Computed values

Formula  Space group  Method  K0 [GPa]
Ni13Pd4PtIn6N4  P4/mmm  r2SCAN  185
MoGa2  No. 63  r²SCAN+rVV10  169
PdZr8As4Te8  No. 166  r2SCAN  59
Co19Ir5  No. 164  r2SCAN  226
Mg7Zn5O12  No. 123  r2SCAN  177
Ba8Hf3Ta4O24  No. 65  r2SCAN  144
Rh2PtSn  No. 166  r2SCAN  222
LiSi6N4  No. 9  r2SCAN  130